{"formula": "chalcopyrite-type CuPN2", "case": "substitutional Ir impurity at the Cu site, 1 in 10", "xc": "PBEsol", "substitution energy [eV]": 3.64}
{"formula": "Ca3Mg4", "sg": "P6_3/m", "case": "(10-10)-oriented surface, 8.1 Å film", "xc": "HSE06", "calculated band gap [eV]": 0.00}
{"formula": "ZrTiSe2Te2", "case": "substitutional As impurity at the Te site (site 4 of 4) in a sheet, 1 in 12", "xc": "HSE06", "remark": "doubtful: it includes the strain energy of another functional's geometry", "substitution energy [eV]": 0.96}
{"formula": "Ba2Zn4InGe3", "sg": "P-4m2", "case": "neutral Ge vacancy defect (4-fold site), 30-atom cell", "xc": "r²SCAN", "mean outward shift of the defect site's first shell of neighbours [Å]": 0.107, "largest shift of a host atom [Å]": 0.168}
{"formula": "La3Mn2N5", "sg": "Immm", "case": "(100)-oriented surface, 3.6 Å film", "xc": "HSE06", "remark": "not the ground state; doubtful: it includes the strain energy of another functional's geometry", "surface energy [J/m2]": 0.62}
{"formula": "MoIr8", "case": "thin (100)-oriented layer, about 8 Å thick ({110} on the underlying cubic axes), with Pt for the outermost Ir", "xc": "SOGGA", "density of states within about 0.2 eV of the Fermi level [states/eV per atom]": 1.127}
{"formula": "Mg5In6Ga", "sg": "Immm", "case": "substitutional Cd impurity at the Mg site (site 3 of 3), 6.67% Cd", "xc": "r²SCAN", "lattice constant a [Å]": 4.499, "lattice constant b [Å]": 8.935, "lattice constant c [Å]": 13.51, "mean distance from the doped site to its 12 nearest neighbours [Å]": 3.189, "change in volume per atom [%]": 0.173}
{"formula": "Pt4SSe5Te2", "sg": "P1", "case": "neutral Pt-on-Se antisite defect (site 3 of 5), 24-atom cell", "xc": "rev-vdW-DF2", "density of states within about 0.4 eV of the Fermi level [states/eV per atom]": 0.247}
{"formula": "CaZrF6 (calcium zirconium hexafluoride)", "sg": "Cmme", "case": "substitutional Na impurity at the Ca site, 1 in 4", "xc": "HSE06", "calculated widest gap near the Fermi level [eV]": 7.896, "calculated gap between filled and empty levels [eV]": 0.000, "net spin moment of the cell [μB]": 1, "largest spin moment on one atom [μB]": 0.182}
{"formula": "NbSe2 (niobium(IV) selenide)", "sg": "P6_3/mmc", "case": "substitutional As impurity at the Nb site (site 1 of 2), 1 in 12", "xc": "PBEsol", "density of states within about 0.4 eV of the Fermi level [states/eV per atom]": 0.615}
{"formula": "Zr5NiZn4", "sg": "P4/mmm", "case": "(110)-oriented surface, 9.2 Å film", "xc": "HSE06", "density of states within about 0.2 eV of the Fermi level [states/eV per atom]": 0.694}
{"formula": "MgVO3", "sg": "Cmcm", "case": "Ti substituting for V, 1 in 6", "xc": "r²SCAN", "lattice constant a [Å]": 5.268, "lattice constant b [Å]": 10.11, "lattice constant c [Å]": 5.234, "mean distance from the doped site to its nearest neighbour [Å]": 1.700, "change in volume per atom [%]": 0.492}